DFT results

Formula	Symmetry	Case	Theory	Remark	Result
B-tantalum pentoxide	-	iron in an interstitial position (Fe$_{i}$)	DD-RSH-CAM	a lower state may be missing; less sure for a partly filled d or f shell; an unsure finite-size correction; the carriers may be the host's own; a charge may not be stable; this method missed its lab check	(6+/3+) thermodynamic transition level above the valence band edge 1.15 eV; (6+/3+) thermodynamic transition level below the conduction band edge 4.51 eV
rutile magnesium fluoride	P4$_{2}$/mnm	fluorine-site sulfur (S$_{F}$)	G0W0@r2SCAN + r2SCAN relaxation energies	an unsure finite-size correction; a charge may not be stable; the host's gap may be too narrow; not converged with the cell's size; not checked against measurements	(2+/+) thermodynamic transition level above the valence band edge 4.41 eV
tungstenite (tungsten disulfide)	P6$_{3}$/mmc	chlorine in an interstitial position (Cl$_{i}$)	r2SCAN+rVV10 with HSE06 band edges	a lower state may be missing	(+/-) thermodynamic transition level above the valence band edge 0.41 eV; (+/-) thermodynamic transition level below the conduction band edge 1.17 eV
substitutional N on the Se site in freestanding 1T-PtSe$_{2}$ monolayer	-	-	HSE	such values missed their lab check	acceptor ionization energy (0/-) 1.85 eV; (0/-) thermodynamic transition level below the conduction band edge 0.12 eV; charge-state transition energy E(0/-1) on the absolute vacuum scale -4.28 eV
ordered Hf$_{0.5}$Zr$_{0.5}$O$_{2}$	Cmmm	hafnium-site erbium (Er$_{Hf}$)	HSE	a lower state may be missing; a charge may not be stable; the carriers may be the host's own; the host's gap may be too narrow; not checked against measurements; 4f levels left out	(+/0) thermodynamic transition level above the valence band edge 0.30 eV; donor ionization energy (+/0) 5.02 eV
2H-molybdenum disulfide	-	molybdenum-site palladium (Pd$_{Mo}$)	r2SCAN+rVV10 with HSE06 band edges	less sure for a partly filled d or f shell; a charge may not be stable; a lower state may be missing	(-/2-) thermodynamic transition level above the valence band edge 1.33 eV; (-/2-) thermodynamic transition level below the conduction band edge 0.15 eV
wurtzite CdSe	P63mc	interstitial Zn	r2SCAN+rVV10 with HSE06 band edges	a lower state may be missing; spin-orbit coupling matters here, and is left out	(+/0) thermodynamic transition level above the valence band edge 1.54 eV; donor ionization energy (+/0) 0.05 eV
ordered In$_{0.125}$Al$_{0.875}$N	Cm	titanium in an interstitial position (Ti$_{i}$), an ordered alloy	HSE	a lower state may be missing; less sure for a partly filled d or f shell; the host's gap may be too narrow; this method missed its lab check	(4+/3+) thermodynamic transition level above the valence band edge 0.75 eV; (4+/3+) thermodynamic transition level below the conduction band edge 3.80 eV; (3+/2+) thermodynamic transition level above the valence band edge 2.20 eV; (3+/2+) thermodynamic transition level below the conduction band edge 2.35 eV; (2+/+) thermodynamic transition level above the valence band edge 3.76 eV; (2+/+) thermodynamic transition level below the conduction band edge 0.79 eV